Calculated properties

Q: What does hybrid DFT (HSE06) give for a Pt atom occupying an Al lattice site (PtAl) in alpha-alumina (R-3c, No. 167) (charge +2, spin 1/2, about C1 symmetry, nucleus: O with 3 Al at 1.87 to 2.02 Å and 1 Pt at 1.96 Å, 1.96 Å from the atom with the most spin, mean of 2 alike)?
A: The isotropic hyperfine interaction with the oxygen-17 nucleus is -4.02 MHz, the ¹⁷O anisotropic HFCC A_aniso (A∥ = A_iso + 2A_aniso) is -7.05 MHz, the ¹⁷O quadrupolar coupling constant CQ is -7.15 MHz, the η_EFG is 0.43, the Voronoi spin population of the atom is 0.036 electrons and the integrated s spin density inside the atomic PAW sphere is 0.001 electrons.

Q: What does hybrid DFT (HSE06) give for an Ir atom occupying a Hf lattice site (IrHf) in monoclinic hafnium oxide (P21/c, No. 14) (charge 0, spin 1/2, about C1 symmetry, nucleus: O with 3 Hf at 2.08 to 2.13 Å, 2.67 Å from the atom with the most spin)?
A: The isotropic hyperfine interaction with the oxygen-17 nucleus is -26.3 MHz, the ¹⁷O anisotropic HFCC A_aniso (A∥ = A_iso + 2A_aniso) is -10.3 MHz, the ¹⁷O quadrupolar coupling constant CQ is 1.08 MHz, the η_EFG is 0.58, the Voronoi spin population of the atom is 0.065 electrons and the integrated s spin density inside the atomic PAW sphere is 0.003 electrons.

Task: estimate the r2SCAN on HSE06 geometries result for the C-Sr pair (CO–SrZr) in monoclinic zirconia (P21/c, No. 14) (charge -1, spin 1/2, on the O site with 3 Zr at a mean 2.09 Å, about C1 symmetry, nucleus: O with 3 Zr at 2.07 to 2.10 Å, 2.76 Å from the atom with the most spin) (remark: in a test radical the isotropic part was over 25% off the all-electron value).
Answer: isotropic hyperfine interaction with the oxygen-17 nucleus -15.9 MHz and ¹⁷O anisotropic HFCC A_aniso (A∥ = A_iso + 2A_aniso) -4.81 MHz

Task: estimate the hybrid DFT (HSE06) result for a Mn atom occupying a Hf lattice site (MnHf) in HZO (Pc, No. 7) (polar orthorhombic phase, Hf and Zr in alternate (001) planes, charge -2, spin 5/2, about C1 symmetry, nucleus: O with 2 Zr at 2.07 to 2.20 Å, 1 Hf at 2.15 Å and 1 Mn at 2.34 Å, 2.34 Å from the atom with the most spin).
Answer: isotropic hyperfine interaction with the oxygen-17 nucleus -5.25 MHz, ¹⁷O anisotropic HFCC A_aniso (A∥ = A_iso + 2A_aniso) -1.06 MHz, ¹⁷O quadrupolar coupling constant CQ -1.57 MHz, η_EFG 0.70, Voronoi spin population of the atom 0.034 electrons and integrated s spin density inside the atomic PAW sphere 0.003 electrons

Q: What does r2SCAN on HSE06 geometries give for a Fe atom occupying a Ge lattice site (FeGe) in tetragonal germanium dioxide (charge +1, spin 3/2, about D2h symmetry, nucleus: O with 3 Ge at 1.88 to 1.91 Å, 3.92 Å from the atom with the most spin, mean of 8 alike) (remark: in a test radical the isotropic part was over 25% off the all-electron value)?
A: The isotropic hyperfine interaction with the oxygen-17 nucleus is -0.29 MHz and the ¹⁷O anisotropic HFCC A_aniso (A∥ = A_iso + 2A_aniso) is -0.38 MHz.

Task: estimate the DD-PBE0 on HSE06 geometries result for a Pd atom occupying a Zn lattice site (PdZn) in wurtzite zinc oxide (charge +2, spin 1, about C3v symmetry, nucleus: O with 3 Zn at 2.00 to 2.01 Å and 1 Pd at 2.01 Å, 2.01 Å from the atom with the most spin).
Answer: isotropic hyperfine interaction with the oxygen-17 nucleus -0.54 MHz, ¹⁷O anisotropic HFCC A_aniso (A∥ = A_iso + 2A_aniso) 1.69 MHz, ¹⁷O quadrupolar coupling constant CQ -5.13 MHz and Voronoi spin population of the atom -0.023 electrons

Task: estimate the hybrid DFT (HSE06) result for the Al-Y pair (AlLa–YLa) in hexagonal lanthanum oxide (charge +1, spin 1/2, about C1 symmetry, nucleus: O with 1 O at 2.47 Å, 1 Y at 2.47 Å and 4 La at 2.58 to 3.17 Å, with the most spin) (remark: a lower, rearranged state exists).
Answer: isotropic hyperfine interaction with the oxygen-17 nucleus -43.0 MHz, ¹⁷O anisotropic HFCC A_aniso (A∥ = A_iso + 2A_aniso) -114 MHz, ¹⁷O quadrupolar coupling constant CQ -13.5 MHz, η_EFG 0.06, Voronoi spin population of the atom 0.779 electrons and integrated s spin density inside the atomic PAW sphere 0.011 electrons

Task: estimate the PBEsol on HSE06 geometries result for a Tc atom occupying a Sn lattice site (TcSn) in rutile tin dioxide (P42/mnm, No. 136) (charge 0, spin 3/2, about D2h symmetry, nucleus: O with 3 Sn at 2.06 Å, 4.26 Å from the atom with the most spin, mean of 8 alike).
Answer: isotropic hyperfine interaction with the oxygen-17 nucleus -0.93 MHz, ¹⁷O anisotropic HFCC A_aniso (A∥ = A_iso + 2A_aniso) -0.23 MHz, ¹⁷O quadrupolar coupling constant CQ 6.55 MHz and Voronoi spin population of the atom 0.003 electrons

Q: What does r2SCAN on HSE06 geometries give for the F-vacancy pair (FO–VMg) in rock-salt magnesium oxide (charge +2, spin 3/2, about C2v symmetry, nucleus: O with 5 Mg at 2.14 to 2.25 Å, with the most spin, mean of 2 alike) (remark: HSE06, which gave the structure, may spread the hole too far; in a test radical the isotropic part was over 25% off the all-electron value)?
A: The isotropic hyperfine interaction with the oxygen-17 nucleus is -24.9 MHz and the ¹⁷O anisotropic HFCC A_aniso (A∥ = A_iso + 2A_aniso) is -29.7 MHz.

Q: What does PBEsol on HSE06 geometries give for Ca on Ga's site next to Hf on Ga's site in beta-Ga2O3 (C2/m) (charge +1, spin 1/2, on the Ga site with 6 O at a mean 2.00 Å and the Ga site with 6 O at a mean 2.00 Å, about C1 symmetry, nucleus: O with 3 Ga at 1.86 to 1.95 Å, 2.75 Å from the atom with the most spin)?
A: The isotropic hyperfine interaction with the oxygen-17 nucleus is -5.81 MHz, the ¹⁷O anisotropic HFCC A_aniso (A∥ = A_iso + 2A_aniso) is -11.4 MHz, the ¹⁷O quadrupolar coupling constant CQ is 5.91 MHz and the Voronoi spin population of the atom is 0.071 electrons.

Task: estimate the PBEsol on HSE06 geometries result for the La-La pair (LaHf–LaHf) in zircon-type hafnium silicate (charge 0, spin 1, about C1 symmetry, nucleus: O with 1 Si at 1.60 Å, 1 Hf at 2.11 Å and 1 La at 2.52 Å, 7.0 Å from the atom with the most spin) (remark: the defect's images may have set the spin's place).
Answer: isotropic hyperfine interaction with the oxygen-17 nucleus -2.54 MHz, ¹⁷O anisotropic HFCC A_aniso (A∥ = A_iso + 2A_aniso) -10.8 MHz, ¹⁷O quadrupolar coupling constant CQ 3.11 MHz and Voronoi spin population of the atom 0.136 electrons

Task: estimate the DD-PBE0 on HSE06 geometries result for Hf on Y's site next to a vacancy of O in cubic Y2O3 (Ia-3) (charge 0, spin 1/2, on the Y site with 6 O at a mean 2.28 Å, about C1 symmetry, nucleus: O with 4 Y at 2.22 to 2.29 Å, 4.28 Å from the atom with the most spin).
Answer: isotropic hyperfine interaction with the oxygen-17 nucleus -14.0 MHz, ¹⁷O anisotropic HFCC A_aniso (A∥ = A_iso + 2A_aniso) -2.91 MHz, ¹⁷O quadrupolar coupling constant CQ -0.82 MHz and Voronoi spin population of the atom 0.054 electrons

Q: What does PBEsol on HSE06 geometries give for the S-vacancy pair (SO–VO) in low quartz (silica) (charge +1, spin 1/2, about C1 symmetry, nucleus: O with 2 Si at 1.61 Å, 1.61 Å from the atom with the most spin) (remark: this charge is never the stable one)?
A: The isotropic hyperfine interaction with the oxygen-17 nucleus is -49.8 MHz, the ¹⁷O anisotropic HFCC A_aniso (A∥ = A_iso + 2A_aniso) is -7.95 MHz, the ¹⁷O quadrupolar coupling constant CQ is -5.02 MHz and the Voronoi spin population of the atom is 0.054 electrons.

Q: What does r2SCAN on HSE06 geometries give for a Cd atom occupying an In lattice site (CdIn) in bixbyite indium oxide (Ia-3, No. 206) (charge +1, spin 1, on the In site with 6 O at a mean 2.19 Å, about C2 symmetry, nucleus: O with 3 In at 2.19 to 2.29 Å and 1 Cd at 2.36 Å, with the most spin, mean of 2 alike) (remark: a lower, rearranged state exists; in a test radical the isotropic part was over 25% off the all-electron value)?
A: The isotropic hyperfine interaction with the oxygen-17 nucleus is -28.0 MHz and the ¹⁷O anisotropic HFCC A_aniso (A∥ = A_iso + 2A_aniso) is -35.8 MHz.